Relaxed structures from a DFT study of Ruddlesden-Popper Sr5Ti4O13 with 2 La for Sr and 2 Na for Sr in 2 formula units; lowest arrangement found, stress-free

They can include metastable forms, forms that only their symmetry keeps from distorting, and reference structures, such as a clean host or a free molecule. Many lattices were held, and may come from another functional. Learned potentials proposed many of the starting structures, and made any amorphous part.

A crystal, started in the Ruddlesden–Popper n = 4 structure (2 La, 2 Na, 26 O, 6 Sr and 8 Ti atoms), loosely relaxed in PBEsol with the lattice free:
44
Lattice="3.8627 3.8663 -0.0011 3.8566 -3.8601 0.006 -1.9427 -1.9168 -17.9656" pbc="T T T"
Sr -0.016 -0.007 -17.922
Sr 3.834 -0.023 -17.909
O 1.759 -3.879 -16.092
O -0.018 -1.802 -16.129
O 3.841 -2.106 -15.96
Ti 1.91 -1.953 -15.959
O 2.069 -0.015 -15.994
Ti 1.916 1.916 -15.961
O 1.837 -1.996 -14.085
O 1.985 1.974 -14.089
Sr -0.014 -0.023 -14.031
Sr 3.846 -0.021 -14.028
O 3.841 -1.897 -12.169
O 1.864 -0.016 -12.169
O 1.959 -3.879 -12.052
O -0.018 -1.999 -12.051
Ti 1.915 -1.946 -11.991
Ti 1.916 1.909 -11.995
Sr -0.011 -0.015 -10.242
Sr 3.844 -0.024 -10.239
O 1.964 -1.882 -10.129
O 1.859 1.857 -10.133
O 3.68 -3.953 -7.844
O 4.016 0.046 -7.847
Na 1.892 -1.998 -7.737
Na 5.777 -1.872 -7.737
Ti 3.831 -3.867 -6.082
Ti 3.84 0 -6.085
O 1.91 0.118 -5.93
O 3.728 -1.933 -5.819
O 3.928 1.931 -5.692
O 5.769 -0.078 -5.606
La 5.747 -1.952 -4.028
La 1.908 -1.892 -4.03
O 3.67 -0.103 -3.894
O 0.188 0.042 -3.895
O 5.785 0.311 -2.183
O 3.506 1.905 -2.107
Ti 3.846 -3.865 -1.958
O 4.214 -1.959 -1.978
Ti 3.825 -0.012 -1.962
O 1.925 -0.397 -1.899
O 7.608 -0.066 -0.056
O 3.951 0.033 -0.058

A crystal, started in the Ruddlesden–Popper n = 4 structure (2 La, 2 Na, 26 O, 6 Sr and 8 Ti atoms), loosely relaxed in PBEsol with the lattice free:
44
Lattice="3.8636 3.8582 0.003 3.8602 -3.8547 0.0053 -1.9509 -1.9238 -18.0204" pbc="T T T"
O 1.566 0.002 -16.259
O -0.02 -2.214 -16.071
O 3.842 -1.65 -16.124
Ti 1.879 -1.925 -16.006
Ti 5.741 -1.925 -16.003
O 2.286 -3.855 -15.925
O 1.907 -1.759 -14.169
O 1.852 1.764 -14.17
Sr 3.833 0.001 -13.953
La 0.011 0.007 -13.899
O 1.919 -3.853 -12.361
O -0.02 -1.866 -12.272
O 3.842 -1.986 -12.211
O 1.932 0.003 -12.095
Ti 1.91 -1.928 -11.91
Ti 5.778 -1.918 -11.905
Na 3.783 -3.857 -10.283
Na 3.894 0.01 -10.295
O 1.862 -2.066 -10.145
O 5.799 -1.779 -10.14
O 3.881 -3.799 -7.859
O 3.792 -0.051 -7.861
Sr 1.902 -1.921 -7.768
Sr 5.749 -1.919 -7.763
Ti 3.828 -3.849 -6.003
Ti 3.822 0.006 -6.004
O 5.764 0.062 -5.912
O 3.776 1.933 -5.946
O 3.883 -1.923 -5.814
O 1.902 -0.051 -5.84
Sr 1.881 -1.924 -3.994
Sr 5.748 -1.918 -3.976
O -0.049 -0.088 -3.897
O 3.878 0.09 -3.892
O 3.566 -1.926 -2.058
Ti 3.813 -3.851 -2.013
Ti 3.816 0.003 -2.013
O 5.765 -0.288 -1.881
O 1.903 0.294 -1.943
O 4.055 1.931 -1.826
O 3.903 -3.687 -0.007
La 5.708 -1.93 -0.001
O 3.847 -0.164 -0.008
Sr 5.758 1.932 -0.008

A crystal, started in the Ruddlesden–Popper n = 4 structure (2 La, 2 Na, 26 O, 6 Sr and 8 Ti atoms), loosely relaxed in PBEsol with the lattice free:
44
Lattice="3.8562 3.8594 -0.0013 3.851 -3.8542 -0.0043 -1.9152 -1.9365 -18.0473" pbc="T T T"
Sr -0.001 -3.834 -18.035
La 3.873 -3.798 -18.024
O 5.685 -2.026 -18.032
O 2.009 -1.866 -18.03
O 2.225 -3.847 -16.19
O -0.005 -2.169 -16.148
O 1.611 0.01 -16.059
Ti 1.927 -1.9 -16.021
Ti 5.784 -1.902 -16.023
O 3.85 -1.644 -16.029
O 1.876 -1.978 -14.14
O 5.83 -1.866 -14.143
Sr 3.84 -3.834 -14.05
Sr 3.85 0.027 -14.044
O 3.849 -1.978 -12.194
O 1.99 0.014 -12.201
O 1.851 -3.843 -12.107
O -0.005 -1.847 -12.106
Ti 1.921 -1.908 -12.026
Ti 5.771 -1.91 -12.027
Sr 3.847 -3.834 -10.262
Sr 3.843 0.018 -10.261
O 5.737 -1.961 -10.169
O 1.965 -1.871 -10.168
O 3.756 -3.918 -7.884
O 3.938 0.091 -7.883
Na 1.902 -1.944 -7.742
Na 5.804 -1.879 -7.732
Ti 3.851 -3.842 -6.116
Ti 3.862 0.022 -6.114
O 3.876 -1.916 -5.86
O 1.929 -0.059 -5.861
O 5.783 0.083 -5.702
O 3.854 1.94 -5.724
La 1.949 -1.888 -4.13
Sr 5.783 -1.917 -4.062
O 3.927 -3.777 -3.854
O 3.736 -0.079 -3.85
Ti 3.856 -3.817 -2.014
O 5.781 -0.355 -1.97
Ti 3.862 0.033 -2.01
O 4.226 1.931 -2.049
O 3.52 -1.926 -1.891
O 1.927 0.365 -1.789

A crystal, started in the Ruddlesden–Popper n = 4 structure (LaNaSr3Ti4O13), loosely relaxed in PBEsol with the lattice free:
{"group": "P-1", "cell": {"a": 5.445, "b": 5.446, "c": 18.371, "alpha": 98.49, "beta": 90.02, "gamma": 90.1}, "sites": [["La", "2i", 0.2466, 0.7539, 0.4998], ["Na", "2i", 0.2478, 0.5369, 0.0683], ["O", "2i", 0.0011, 0.3368, 0.1741], ["O", "2i", 0.0046, 0.1547, 0.8211], ["O", "2i", 0.037, 0.5933, 0.6021], ["O", "2i", 0.0487, 0.8964, 0.3879], ["O", "2i", 0.2286, 0.221, 0.4999], ["O", "2i", 0.2454, 0.4581, 0.9371], ["O", "2i", 0.2462, 0.0207, 0.0625], ["O", "2i", 0.2596, 0.1597, 0.2864], ["O", "2i", 0.2615, 0.3717, 0.7133], ["O", "2i", 0.455, 0.0123, 0.6049], ["O", "2i", 0.4674, 0.4858, 0.4045], ["O", "2i", 0.4939, 0.6705, 0.8283], ["O", "2i", 0.4996, 0.1613, 0.8237], ["Sr", "2i", 0.2487, 0.9651, 0.929], ["Sr", "2i", 0.2492, 0.8626, 0.7258], ["Sr", "2i", 0.2508, 0.6347, 0.2707], ["Ti", "2i", 0.2479, 0.3067, 0.6136], ["Ti", "2i", 0.2497, 0.4186, 0.8388], ["Ti", "2i", 0.2507, 0.0813, 0.1628], ["Ti", "2i", 0.2508, 0.1914, 0.3866]]}

A crystal, started in the Ruddlesden–Popper n = 4 structure (LaNaSr3Ti4O13), relaxed in PBEsol with the lattice free:
{"group": "Cc", "cell": {"a": 35.932, "b": 5.467, "c": 5.455, "beta": 90.14}, "sites": [["La", "4a", 0.1374, 0.2556, 0.006], ["Na", "4a", 0.0342, 0.2403, 0.0022], ["O", "4a", 0.0311, 0.218, 0.4962], ["O", "4a", 0.0859, 0.4854, 0.7658], ["O", "4a", 0.0925, 0.0099, 0.2414], ["O", "4a", 0.1412, 0.2858, 0.494], ["O", "4a", 0.1897, 0.0446, 0.7906], ["O", "4a", 0.1957, 0.4526, 0.1985], ["O", "4a", 0.2479, 0.2291, 0.4985], ["O", "4a", 0.3011, 0.4812, 0.7656], ["O", "4a", 0.305, 0.02, 0.2268], ["O", "4a", 0.3575, 0.2673, 0.4982], ["O", "4a", 0.4108, 0.006, 0.7539], ["O", "4a", 0.4142, 0.4938, 0.2418], ["O", "4a", 0.4676, 0.2341, 0.499], ["Sr", "4a", 0.251, 0.248, 0.9972], ["Sr", "4a", 0.3591, 0.25, 0.9963], ["Sr", "4a", 0.4646, 0.2489, 0.9975], ["Ti", "4a", 0.0802, 0.2493, 0.5019], ["Ti", "4a", 0.1949, 0.2525, 0.5024], ["Ti", "4a", 0.3054, 0.2506, 0.4967], ["Ti", "4a", 0.4158, 0.2493, 0.4972]]}

A crystal, started in the Ruddlesden–Popper n = 4 structure (2 La, 2 Na, 26 O, 6 Sr and 8 Ti atoms), relaxed in r2SCAN+rVV10 with the lattice free:
44
Lattice="3.8684 3.8709 0.001 3.8636 -3.8662 -0.0048 -1.9257 -1.9488 -17.9995" pbc="T T T"
Sr 3.867 -3.852 -17.935
Sr 3.863 0.005 -17.94
O 2.043 -3.865 -16.108
O 0 -2.039 -16.133
Ti 1.931 -1.928 -15.977
Ti 5.799 -1.922 -15.979
O 3.866 -1.81 -16.001
O 1.819 0.004 -16.025
O 1.88 -1.974 -14.106
O 1.993 1.975 -14.103
Sr 3.863 -3.858 -14.047
Sr 3.865 0.008 -14.045
O 3.867 -1.952 -12.171
O 1.957 0.003 -12.167
O 1.91 -3.866 -12.086
O 0.001 -1.91 -12.081
Ti 1.933 -1.927 -12.004
Ti 5.798 -1.931 -12.005
Sr 3.865 -3.862 -10.249
Sr 3.867 0.001 -10.246
O 5.763 -1.977 -10.142
O 1.973 -1.886 -10.14
O 3.69 -3.922 -7.865
O 4.027 0.083 -7.863
Na 1.922 -2.017 -7.74
Na 5.828 -1.877 -7.739
Ti 0.004 -0.01 -6.104
Ti 3.874 -0.005 -6.106
O 1.938 -0.156 -5.942
O 4.006 -1.942 -5.848
O 3.757 1.927 -5.721
O 5.804 0.1 -5.646
La 1.948 -1.919 -4.035
La 1.934 1.901 -4.031
O 3.696 -0.054 -3.897
O 0.157 0.077 -3.896
O 5.794 -0.307 -2.159
O 4.195 1.948 -2.09
Ti 3.873 -3.857 -1.956
O 3.517 -1.921 -1.981
Ti 3.857 0.003 -1.953
O 1.928 0.361 -1.907
O 3.95 0.05 -0.052
O 7.644 -0.034 -0.054

A crystal, started in the Ruddlesden–Popper n = 4 structure (2 La, 2 Na, 26 O, 6 Sr and 8 Ti atoms), relaxed in LDA with the lattice free:
44
Lattice="3.8262 3.8295 0.0012 3.8206 -3.824 -0.0055 -1.9035 -1.9302 -17.7968" pbc="T T T"
Sr 3.831 -3.813 -17.737
Sr 3.826 -0.004 -17.744
O 0.001 -2.083 -15.957
O 2.089 -3.823 -15.928
Ti 1.911 -1.91 -15.801
Ti 5.737 -1.902 -15.803
O 3.824 -1.721 -15.812
O 1.732 0.004 -15.837
Sr 3.819 -3.816 -13.885
O 1.85 -1.963 -13.938
Sr 3.824 0.012 -13.882
O 1.981 1.962 -13.935
O 3.823 -1.963 -12.045
O 1.97 0.005 -12.044
O 1.853 -3.822 -11.939
O 0 -1.852 -11.938
Ti 1.911 -1.902 -11.872
Ti 5.732 -1.908 -11.875
Sr 3.822 -3.813 -10.14
Sr 3.817 0.004 -10.137
O 1.959 -1.85 -10.018
O 1.87 1.853 -10.014
O 3.624 -3.873 -7.784
O 4.014 0.065 -7.782
Na 1.907 -2.005 -7.678
Na 5.747 -1.824 -7.68
Ti 0.002 -0.014 -6.029
Ti 3.833 -0.006 -6.032
O 1.918 -0.136 -5.876
O 3.935 -1.925 -5.755
O 5.741 0.066 -5.554
O 3.741 1.901 -5.65
La 1.929 -1.903 -3.995
La 1.916 1.866 -3.99
O 3.641 -0.043 -3.857
O 0.17 0.063 -3.856
O 5.731 -0.328 -2.144
O 4.178 1.925 -2.059
O 3.455 -1.901 -1.969
Ti 0.013 0.001 -1.934
Ti 3.817 -0.002 -1.936
O 1.908 0.384 -1.882
O 3.912 0.048 -0.045
O 7.552 -0.031 -0.047
